DFT results

Compound	Space group	Case	Method	Result
RhIrPd	Pmmn, no. 59	193Ir Mössbauer spectrum	r²SCAN	Ir quadrupole splitting -0.25 mm/s; principal EFG component Vzz at the Ir site -1.63 ×10²¹ V/m²; EFG asymmetry (Ir) 0.00
Ti11Ir4Zn9	Cmmm	193Ir Mössbauer spectrum	r²SCAN	Ir quadrupole splitting -3.10 mm/s; principal EFG component Vzz at the Ir site -19.5 ×10²¹ V/m²; EFG asymmetry (Ir) 0.43
La2Ni3IrSb4	P-4m2, no. 115	193Ir Mössbauer spectrum	r²SCAN	Ir quadrupole splitting -1.89 mm/s; principal EFG component Vzz at the Ir site -12.2 ×10²¹ V/m²; EFG asymmetry (Ir) 0.00
Ni7IrZn4	P-1, no. 2	193Ir Mössbauer spectrum	r²SCAN	Ir quadrupole splitting 1.65 mm/s; principal EFG component Vzz at the Ir site 10.6 ×10²¹ V/m²; EFG asymmetry (Ir) 0.30
Hf2IrPt5	Pbam, no. 55	193Ir Mössbauer spectrum	r²SCAN	Ir quadrupole splitting -0.81 mm/s; principal EFG component Vzz at the Ir site -5.12 ×10²¹ V/m²; EFG asymmetry (Ir) 0.44
TiIrPt2	P4/mmm, no. 123	193Ir Mössbauer spectrum	r²SCAN	Ir quadrupole splitting -0.92 mm/s; principal EFG component Vzz at the Ir site -5.99 ×10²¹ V/m²; EFG asymmetry (Ir) 0.00
Mg8AgAu2	Immm, no. 71	197Au Mössbauer spectrum	r²SCAN	Au quadrupole splitting -0.46 mm/s; principal EFG component Vzz at the Au site -4.12 ×10²¹ V/m²; EFG asymmetry (Au) 0.56
Remeika phase Nd3Ir4Sn13	Pm-3n, no. 223	193Ir Mössbauer spectrum	r²SCAN	Ir quadrupole splitting 0.68 mm/s; principal EFG component Vzz at the Ir site 4.43 ×10²¹ V/m²; EFG asymmetry (Ir) 0.00
Fr2AuI5	I4mm, no. 107	197Au Mössbauer spectrum	r²SCAN+rVV10	Au quadrupole splitting 0.53 mm/s; principal EFG component Vzz at the Au site 4.97 ×10²¹ V/m²; EFG asymmetry (Au) 0.00
NbAu	Cmme, no. 67	197Au Mössbauer spectrum	r²SCAN	Au quadrupole splitting 0.49 mm/s; principal EFG component Vzz at the Au site 4.59 ×10²¹ V/m²; EFG asymmetry (Au) 0.24
Sc4IrAl	F-43m, no. 216	193Ir Mössbauer spectrum	r²SCAN	Ir quadrupole splitting 4.63 mm/s; principal EFG component Vzz at the Ir site 30.0 ×10²¹ V/m²; EFG asymmetry (Ir) 0.00
NiIr	R-3m, no. 166	193Ir Mössbauer spectrum	r²SCAN	Ir quadrupole splitting 0.77 mm/s; principal EFG component Vzz at the Ir site 5.01 ×10²¹ V/m²; EFG asymmetry (Ir) 0.00
Ca2IrGa7	P-4m2	193Ir Mössbauer spectrum	r²SCAN	Ir quadrupole splitting -3.15 mm/s; principal EFG component Vzz at the Ir site -20.4 ×10²¹ V/m²; EFG asymmetry (Ir) 0.00
CeAuSiH	P-3m1	197Au Mössbauer spectrum	r²SCAN	Au quadrupole splitting 3.47 mm/s; principal EFG component Vzz at the Au site 32.7 ×10²¹ V/m²; EFG asymmetry (Au) 0.01
Ag2Au2Zn5	C2/m, no. 12	197Au Mössbauer spectrum	r²SCAN	Au quadrupole splitting -0.54 mm/s; principal EFG component Vzz at the Au site -5.03 ×10²¹ V/m²; EFG asymmetry (Au) 0.25
Mo2IrB2	P4/mbm, no. 127	193Ir Mössbauer spectrum	r²SCAN	Ir quadrupole splitting 0.79 mm/s; principal EFG component Vzz at the Ir site 5.09 ×10²¹ V/m²; EFG asymmetry (Ir) 0.00
Ta2IrB2	Immm, no. 71	193Ir Mössbauer spectrum	r²SCAN	Ir quadrupole splitting 1.34 mm/s; principal EFG component Vzz at the Ir site 8.29 ×10²¹ V/m²; EFG asymmetry (Ir) 0.56
CaIrPtSi2	I-4m2	193Ir Mössbauer spectrum	r²SCAN	Ir quadrupole splitting -1.78 mm/s; principal EFG component Vzz at the Ir site -11.5 ×10²¹ V/m²; EFG asymmetry (Ir) 0.00
LaMg2AuGa	I4mm, no. 107	197Au Mössbauer spectrum	r²SCAN	Au quadrupole splitting -1.08 mm/s; principal EFG component Vzz at the Au site -10.1 ×10²¹ V/m²; EFG asymmetry (Au) 0.00
MgNbIr2	P4/mmm, no. 123	193Ir Mössbauer spectrum	r²SCAN	Ir quadrupole splitting 1.87 mm/s; principal EFG component Vzz at the Ir site 12.1 ×10²¹ V/m²; EFG asymmetry (Ir) 0.00
Sc4IrAu3	P4/mmm, no. 123	193Ir Mössbauer spectrum	r²SCAN	Ir quadrupole splitting -0.09 mm/s; principal EFG component Vzz at the Ir site -0.56 ×10²¹ V/m²; EFG asymmetry (Ir) 0.00
Hf2Ir3Al	P6_3/mmc, no. 194	193Ir Mössbauer spectrum	r²SCAN	Ir quadrupole splitting -3.97 mm/s; principal EFG component Vzz at the Ir site -24.6 ×10²¹ V/m²; EFG asymmetry (Ir) 0.53
Mg2Ir2Ga	Immm, no. 71	193Ir Mössbauer spectrum	r²SCAN	Ir quadrupole splitting -6.10 mm/s; principal EFG component Vzz at the Ir site -39.2 ×10²¹ V/m²; EFG asymmetry (Ir) 0.25
CuIrS2	C2/m	193Ir Mössbauer spectrum	r²SCAN	Ir quadrupole splitting 1.63 mm/s; principal EFG component Vzz at the Ir site 10.1 ×10²¹ V/m²; EFG asymmetry (Ir) 0.53